DFT results

With r2SCAN, we obtain for an O atom (bonded to 2 In and 1 Zn; 3.24 Å from the defect) at interstitial H (charge -1; as H on metal; nearest metals Zn at 1.7 Å, In at 1.8 Å, Zn at 2.7 Å, Zn at 2.8 Å and Zn at 3.0 Å) in In-Ga-Zn oxide (amorphous, 2:1:3 metal atomic ratio) (remark: not checked against measurements; a learned potential made the glass; usually not the lowest form at this charge; includes a lasting rearrangement of the glass; without the cell's charged background, about 0.2 eV higher per unit of positive charge; with the core hole its sign may differ) an initial-state chemical shift of the O 1s binding energy from its mean in the defect-free film of -0.57 eV and an initial-state ΔBE(O 1s) vs. the same atom without the defect of -0.06 eV.
With r2SCAN, we obtain for an O atom (bonded to 2 Ga and 1 Zn; 3.46 Å from the defect) at an O vacancy (charge 0; the missing O was bonded to 3 Ga; nearest metals Ga at 1.5 Å, Ga at 1.8 Å, Ga at 2.4 Å, Zn at 3.2 Å and Ga at 3.5 Å) in a-GaZnO (Ga:Zn = 5:1) (remark: not checked against measurements; a learned potential made the glass; with the core hole its sign may differ) an initial-state chemical shift of the O 1s binding energy from its mean in the defect-free film of 0.09 eV and an initial-state ΔBE(O 1s) vs. the same atom without the defect of 0.22 eV.
Calculations on an O atom (bonded to 2 In and 1 Ga; 2.56 Å from the defect) at an O vacancy with one H 4.2 Å away (charge -1; as H on metal; the missing O was bonded to 2 In and 2 Ga; the metals nearest to the vacant site are In at 1.6 Å, Zn at 1.8 Å, Ga at 1.9 Å, Ga at 3.1 Å and Ga at 3.6 Å) in In-Ga-Zn oxide (amorphous, 2:3:1 metal atomic ratio) with r2SCAN (remark: not checked against measurements; a learned potential made the glass; it may ionize in a larger cell; metals trap two of the electrons, and in HSE06 such forms are almost never as stable as charge +1; without the cell's charged background, about 0.2 eV higher per unit of positive charge; with the core hole its sign may differ) yield an initial-state chemical shift of the O 1s binding energy from its mean in the defect-free film of -0.59 eV and an initial-state ΔBE(O 1s) vs. the same atom without the defect of -0.08 eV.
With r2SCAN, we obtain for an O atom (bonded to 2 In, 1 Ga and 1 Zn; 3.97 Å from the defect) at an O vacancy with one H 3.9 Å away (charge -1; as H on metal; the missing O was bonded to 1 In and 2 Ga; the metals nearest to the vacant site are In at 1.4 Å, Ga at 1.7 Å, Zn at 2.2 Å, Ga at 2.8 Å and Zn at 3.6 Å) in In-Ga-Zn oxide (amorphous, 1:2:1 metal atomic ratio) (remark: not checked against measurements; a learned potential made the glass; metals trap two of the electrons, and in HSE06 such forms are almost never as stable as charge +1; without the cell's charged background, about 0.2 eV higher per unit of positive charge; with the core hole its sign may differ) an initial-state chemical shift of the O 1s binding energy from its mean in the defect-free film of 0.23 eV and an initial-state ΔBE(O 1s) vs. the same atom without the defect of -0.23 eV.
With r2SCAN, we obtain for an O atom (bonded to 3 In and 1 Ga; 2.86 Å from the defect) at an O vacancy with one H 4.1 Å away (charge -1; as H on metal; the missing O was bonded to 3 In and 1 Ga; the metals nearest to the vacant site are In at 1.6 Å, In at 1.7 Å, In at 2.5 Å, In at 3.3 Å and In at 3.4 Å) in In-Ga-Zn oxide (amorphous, 4:1:1 metal atomic ratio) (remark: not checked against measurements; a learned potential made the glass; it may ionize in a larger cell; metals trap two of the electrons, and in HSE06 such forms are almost never as stable as charge +1; without the cell's charged background, about 0.2 eV higher per unit of positive charge; with the core hole its sign may differ) an initial-state chemical shift of the O 1s binding energy from its mean in the defect-free film of -0.25 eV and an initial-state ΔBE(O 1s) vs. the same atom without the defect of -0.23 eV.
Calculations on an O atom (bonded to 2 Ga and 1 Zn; 2.66 Å from the defect) at an O vacancy (charge 0; the missing O was bonded to 2 Ga and 1 Zn; nearest metals Zn at 1.3 Å, Ga at 1.6 Å, Ga at 2.8 Å, Ga at 3.2 Å and Ga at 3.5 Å) in a-GaZnO (Ga:Zn = 2:1) with r2SCAN (remark: not checked against measurements; a learned potential made the glass; includes a lasting rearrangement of the glass; with the core hole its sign may differ) yield an initial-state chemical shift of the O 1s binding energy from its mean in the defect-free film of -0.28 eV and an initial-state ΔBE(O 1s) vs. the same atom without the defect of -0.12 eV.
With r2SCAN, we obtain for an O atom (bonded to 3 In and 1 Zn; 3.53 Å from the defect) at an O vacancy holding two H (charge 0; as two H on metals; the missing O was bonded to 1 In, 1 Ga and 1 Zn; nearest metals Ga at 1.7 Å, Zn at 2.0 Å, In at 2.6 Å, Zn at 3.0 Å and In at 3.6 Å) in amorphous InGaZnO4 with a low mass density of 5.24 g cm⁻³ (remark: not checked against measurements; a learned potential made the glass; includes a lasting rearrangement of the glass; with the core hole its sign may differ) an initial-state chemical shift of the O 1s binding energy from its mean in the defect-free film of 0.17 eV and an initial-state ΔBE(O 1s) vs. the same atom without the defect of -0.08 eV.
With r2SCAN, we obtain for an O atom (bonded to 2 In and 1 Ga; 3.30 Å from the defect) at an O vacancy holding two H (charge 0; as two H on metals; the missing O was bonded to 3 Ga; nearest metals Ga at 1.9 Å, Ga at 2.0 Å, Ga at 2.1 Å, Ga at 3.7 Å and Ga at 3.9 Å) in a-InGaO (In:Ga = 1:5) (remark: not checked against measurements; a learned potential made the glass; with the core hole its sign may differ) an initial-state chemical shift of the O 1s binding energy from its mean in the defect-free film of 0.19 eV and an initial-state ΔBE(O 1s) vs. the same atom without the defect of 0.10 eV.
With r2SCAN, we obtain for an O atom (bonded to 3 Ga; 3.69 Å from the defect) at an O vacancy holding one H (charge +1; as H on metal; the missing O was bonded to 3 Ga; nearest metals Ga at 1.9 Å, Ga at 1.9 Å, Ga at 2.2 Å, Ga at 3.2 Å and Ga at 3.4 Å) in amorphous Ga2O3 (remark: not checked against measurements; a learned potential made the glass; without the cell's charged background, about 0.2 eV higher per unit of positive charge; with the core hole its sign may differ) an initial-state chemical shift of the O 1s binding energy from its mean in the defect-free film of 0.52 eV and an initial-state ΔBE(O 1s) vs. the same atom without the defect of 0.10 eV.
Calculations on an O atom (bonded to 4 In; 3.78 Å from the defect) at interstitial H (charge -1; as a hydroxyl; nearest metals In at 2.4 Å, In at 2.7 Å, In at 2.8 Å, In at 2.8 Å and Zn at 3.2 Å) in a-InZnO (In:Zn = 5:1) with r2SCAN (remark: not checked against measurements; a learned potential made the glass; it may ionize in a larger cell; metals trap two of the electrons, and in HSE06 such forms are almost never as stable as charge +1; includes a lasting rearrangement of the glass; without the cell's charged background, about 0.2 eV higher per unit of positive charge; with the core hole its sign may differ) yield an initial-state chemical shift of the O 1s binding energy from its mean in the defect-free film of 0.54 eV and an initial-state ΔBE(O 1s) vs. the same atom without the defect of -0.20 eV.
With r2SCAN, we obtain for an O atom (bonded to 2 Ga and 1 Zn; 3.88 Å from the defect) at an O vacancy with one H 2.9 Å away (charge -1; as H on metal; the missing O was bonded to 1 In, 1 Ga and 2 Zn; the metals nearest to the vacant site are Ga at 1.7 Å, In at 1.9 Å, Zn at 2.2 Å, Zn at 2.3 Å and In at 3.6 Å) in amorphous In-Ga-Zn oxide (In:Ga:Zn = 3:2:1) (remark: not checked against measurements; a learned potential made the glass; it may ionize in a larger cell; metals trap two of the electrons, and in HSE06 such forms are almost never as stable as charge +1; without the cell's charged background, about 0.2 eV higher per unit of positive charge; with the core hole its sign may differ) an initial-state chemical shift of the O 1s binding energy from its mean in the defect-free film of -0.52 eV and an initial-state ΔBE(O 1s) vs. the same atom without the defect of 0.01 eV.
With r2SCAN, we obtain for an O atom (bonded to 1 Ga and 2 Zn; 2.63 Å from the defect) at an O vacancy with one H 2.0 Å away (charge -1; as H on metal; the missing O was bonded to 1 In and 2 Ga; the metals nearest to the vacant site are Ga at 1.5 Å, In at 1.6 Å, Ga at 2.3 Å, Ga at 3.3 Å and Zn at 3.6 Å) in In-Ga-Zn oxide (amorphous, 1:4:1 metal atomic ratio) (remark: not checked against measurements; a learned potential made the glass; metals trap two of the electrons, and in HSE06 such forms are almost never as stable as charge +1; without the cell's charged background, about 0.2 eV higher per unit of positive charge; with the core hole its sign may differ) an initial-state chemical shift of the O 1s binding energy from its mean in the defect-free film of -0.20 eV and an initial-state ΔBE(O 1s) vs. the same atom without the defect of -0.06 eV.
With r2SCAN, we obtain for an O atom (bonded to 2 Ga and 1 Zn; 2.88 Å from the defect) at an O vacancy holding one H (charge +1; as H on metal; the missing O was bonded to 1 Ga and 2 Zn; nearest metals Zn at 1.7 Å, Zn at 2.0 Å, Ga at 2.9 Å, Ga at 3.0 Å and Ga at 3.4 Å) in a-GaZnO (Ga:Zn = 1:1) (remark: not checked against measurements; a learned potential made the glass; without the cell's charged background, about 0.2 eV higher per unit of positive charge; with the core hole its sign may differ) an initial-state chemical shift of the O 1s binding energy from its mean in the defect-free film of -0.08 eV and an initial-state ΔBE(O 1s) vs. the same atom without the defect of -0.05 eV.
Calculations on an O atom (bonded to 3 In and 1 Ga; 3.24 Å from the defect) at interstitial H (charge +1; as a hydroxyl; nearest metals In at 2.3 Å, In at 2.5 Å, In at 2.8 Å, In at 2.8 Å and In at 2.8 Å) in amorphous In-Ga oxide (In:Ga = 2:1) with r2SCAN (remark: not checked against measurements; a learned potential made the glass; without the cell's charged background, about 0.2 eV higher per unit of positive charge; with the core hole its sign may differ) yield an initial-state chemical shift of the O 1s binding energy from its mean in the defect-free film of -0.20 eV and an initial-state ΔBE(O 1s) vs. the same atom without the defect of -0.06 eV.
With r2SCAN, we obtain for an O atom (bonded to 3 In; to 4 In without the defect; 1.86 Å from the defect) at interstitial H (charge +1; as a hydroxyl; nearest metals In at 2.4 Å, In at 2.6 Å, In at 2.7 Å, In at 2.9 Å and In at 3.0 Å) in a-In2O3 (remark: not checked against measurements; a learned potential made the glass; without the cell's charged background, about 0.2 eV higher per unit of positive charge; with the core hole its sign may differ) an initial-state chemical shift of the O 1s binding energy from its mean in the defect-free film of 0.08 eV and an initial-state ΔBE(O 1s) vs. the same atom without the defect of 0.15 eV.
With r2SCAN, we obtain for an O atom (bonded to 2 In and 2 Zn; 2.90 Å from the defect) at an O vacancy (charge 0; the missing O was bonded to 2 In and 1 Zn; nearest metals In at 1.5 Å, In at 1.9 Å, Zn at 2.1 Å, Zn at 3.6 Å and In at 3.6 Å) in a-InZnO (In:Zn = 2:1) (remark: not checked against measurements; a learned potential made the glass; includes a lasting rearrangement of the glass; with the core hole its sign may differ) an initial-state chemical shift of the O 1s binding energy from its mean in the defect-free film of -0.07 eV and an initial-state ΔBE(O 1s) vs. the same atom without the defect of 0.12 eV.
Calculations on an O atom (neighbours Zn at 1.90 Å (which has 4 O), Zn at 1.92 Å (4 O), Zn at 1.96 Å (4 O), Zn at 2.16 Å (4 O); 3.8 Å from the defect) at an O vacancy holding one H (charge -1; as H on metal; the missing O was bonded to 2 In and 2 Zn; nearest metals Zn at 1.9 Å, In at 1.9 Å, Zn at 2.4 Å, In at 2.6 Å and Zn at 3.0 Å) in a-InZnO (In:Zn = 1:2) with r2SCAN (remark: not checked against measurements; a learned potential made the glass; it may ionize in a larger cell; metals trap two of the electrons, and in HSE06 such forms are almost never as stable as charge +1; without the cell's charged background, about 0.2 eV higher per unit of positive charge; with the core hole its sign may differ) yield an initial-state chemical shift of the O 1s binding energy from its mean in the defect-free film of -0.04 eV and an initial-state ΔBE(O 1s) vs. the same atom without the defect of 0.35 eV.
With r2SCAN, we obtain for an O atom (bonded to 4 In; 3.61 Å from the defect) at interstitial H (charge -1; as a hydroxyl; nearest metals In at 2.7 Å, In at 2.8 Å, In at 2.8 Å, In at 3.0 Å and In at 3.0 Å) in In-Ga-Zn oxide (amorphous, 10:1:1 metal atomic ratio) (remark: not checked against measurements; a learned potential made the glass; metals trap two of the electrons, and in HSE06 such forms are almost never as stable as charge +1; includes a lasting rearrangement of the glass; without the cell's charged background, about 0.2 eV higher per unit of positive charge; with the core hole its sign may differ) an initial-state chemical shift of the O 1s binding energy from its mean in the defect-free film of 0.25 eV and an initial-state ΔBE(O 1s) vs. the same atom without the defect of -0.19 eV.
With r2SCAN, we obtain for an O atom (bonded to 1 In and 3 Zn; 3.71 Å from the defect) at an O vacancy holding two H (charge +2; as one H on metal and a hydroxyl; the missing O was bonded to 4 Zn; nearest metals Zn at 1.9 Å, Zn at 2.0 Å, Zn at 2.2 Å, Zn at 2.4 Å and Zn at 2.7 Å) in a-InZnO (In:Zn = 1:5) (remark: not checked against measurements; a learned potential made the glass; without the cell's charged background, about 0.2 eV higher per unit of positive charge; with the core hole its sign may differ) an initial-state chemical shift of the O 1s binding energy from its mean in the defect-free film of 0.14 eV and an initial-state ΔBE(O 1s) vs. the same atom without the defect of -0.32 eV.
With r2SCAN, we obtain for an O atom (bonded to 2 Ga and 1 Zn; 3.52 Å from the defect) at an O vacancy (charge 0; the missing O was bonded to 4 Zn; nearest metals Zn at 1.6 Å, Zn at 1.8 Å, Zn at 1.8 Å, Zn at 2.9 Å and Zn at 3.1 Å) in In-Ga-Zn oxide (amorphous, 1:3:6 metal atomic ratio) (remark: not checked against measurements; a learned potential made the glass; with the core hole its sign may differ) an initial-state chemical shift of the O 1s binding energy from its mean in the defect-free film of -0.33 eV and an initial-state ΔBE(O 1s) vs. the same atom without the defect of -0.24 eV.
With r2SCAN, we obtain for an O atom (bonded to 1 In and 2 Zn; 4.00 Å from the defect) at interstitial H (charge +1; as a hydroxyl; nearest metals Ga at 2.5 Å, In at 2.6 Å, In at 2.6 Å, In at 2.9 Å and In at 3.1 Å) in In-Ga-Zn oxide (amorphous, 5:1:3 metal atomic ratio) (remark: not checked against measurements; a learned potential made the glass; without the cell's charged background, about 0.2 eV higher per unit of positive charge; with the core hole its sign may differ) an initial-state chemical shift of the O 1s binding energy from its mean in the defect-free film of -0.21 eV and an initial-state ΔBE(O 1s) vs. the same atom without the defect of 0.03 eV.
Calculations on an O atom (bonded to 2 In and 2 Zn; 2.66 Å from the defect) at interstitial H (charge -1; as H on metal; nearest metals Zn at 1.6 Å, In at 2.6 Å, Zn at 2.7 Å, Ga at 3.1 Å and Zn at 3.1 Å) in In-Ga-Zn oxide (amorphous, 5:1:6 metal atomic ratio) with r2SCAN (remark: not checked against measurements; a learned potential made the glass; usually not the lowest form at this charge; includes a lasting rearrangement of the glass; without the cell's charged background, about 0.2 eV higher per unit of positive charge; with the core hole its sign may differ) yield an initial-state chemical shift of the O 1s binding energy from its mean in the defect-free film of -0.27 eV and an initial-state ΔBE(O 1s) vs. the same atom without the defect of 0.06 eV.
With r2SCAN, we obtain for an O atom (bonded to 3 Ga; 3.49 Å from the defect) at an O vacancy (charge +2; the missing O was bonded to 2 Ga; nearest metals Ga at 1.9 Å, Ga at 2.7 Å, Ga at 2.8 Å, In at 2.8 Å and Ga at 3.1 Å) in amorphous In-Ga oxide (In:Ga = 1:2) (remark: not checked against measurements; a learned potential made the glass; without the cell's charged background, about 0.2 eV higher per unit of positive charge; with the core hole its sign may differ) an initial-state chemical shift of the O 1s binding energy from its mean in the defect-free film of 0.18 eV and an initial-state ΔBE(O 1s) vs. the same atom without the defect of -0.06 eV.
With r2SCAN, we obtain for an O atom (bonded to 2 In and 2 Zn; 2.91 Å from the defect) at interstitial H (charge -1; as a hydroxyl; nearest metals Zn at 2.5 Å, In at 2.5 Å, Zn at 2.6 Å, In at 2.7 Å and Zn at 2.7 Å) in a-InZnO (In:Zn = 1:3) (remark: not checked against measurements; a learned potential made the glass; it may ionize in a larger cell; metals trap two of the electrons, and in HSE06 such forms are almost never as stable as charge +1; without the cell's charged background, about 0.2 eV higher per unit of positive charge; with the core hole its sign may differ) an initial-state chemical shift of the O 1s binding energy from its mean in the defect-free film of -0.14 eV and an initial-state ΔBE(O 1s) vs. the same atom without the defect of -0.19 eV.